First-principles data

hybrid DFT (HSE06) gives a Si-for-O substitution in B-Ta2O5 (site multiplicity 4, Wyckoff letter e, coordinates 0 0.1 0.25) a (4+/3+) thermodynamic transition level above the valence band edge of 3.79 eV, a (4+/3+) thermodynamic transition level below the conduction band edge of 0.91 eV, a (3+/2+) thermodynamic transition level above the valence band edge of 3.81 eV and a (3+/2+) thermodynamic transition level below the conduction band edge of 0.89 eV.
r2SCAN with HSE06 band edges predicts that W on Nb's site in BaAlNbO5 (space group C2/c) has a (+/0) thermodynamic transition level above the valence band edge of 3.75 eV, a (+/0) thermodynamic transition level below the conduction band edge of 0.73 eV, a (0/-) thermodynamic transition level above the valence band edge of 4.09 eV and a (0/-) thermodynamic transition level below the conduction band edge of 0.39 eV.
r2SCAN with HSE06 band edges predicts that Nd vacancy in Sr2NdTaO6 (space group P21/c) (remark: 4f levels left out) has a (3+/2+) thermodynamic transition level above the valence band edge of 0.70 eV and a (3+/2+) thermodynamic transition level below the conduction band edge of 4.57 eV.
PBE0 predicts that F on O's site next to a vacancy of Al in rhombohedral LaAlO3 (space group R-3c) (remark: the host may rearrange around F_O–v_Al(+1); a level of F_O–v_Al may be missing) has a (+/2-) thermodynamic transition level above the valence band edge of 1.43 eV.
DD-RSH-CAM gives a Te-for-Sb substitution in La3SbO3 (space group C2/m, #12) a (+/0) thermodynamic transition level above the valence band edge of 0.75 eV, a (+/0) thermodynamic transition level below the conduction band edge of 0.67 eV, a (0/-) thermodynamic transition level above the valence band edge of 0.94 eV and a (0/-) thermodynamic transition level below the conduction band edge of 0.48 eV.
DFT (r2SCAN) predicts that H in an interstitial position paired with a native O interstitial in monoclinic ZrO2 (space group P21/c, #14) has a (3+/+) thermodynamic transition level above the valence band edge of 0.04 eV.
r2SCAN with HSE06 band edges gives a Mn-for-Ga substitution in Ga4SiO8 (space group C2/m, #12) (4i position, fractional coordinates 0.46, 0, 0.28) (remark: further charges may be stable) a (2+/+) thermodynamic transition level above the valence band edge of 1.27 eV, a (2+/+) thermodynamic transition level below the conduction band edge of 3.33 eV, a (+/0) thermodynamic transition level above the valence band edge of 2.09 eV and a (+/0) thermodynamic transition level below the conduction band edge of 2.51 eV.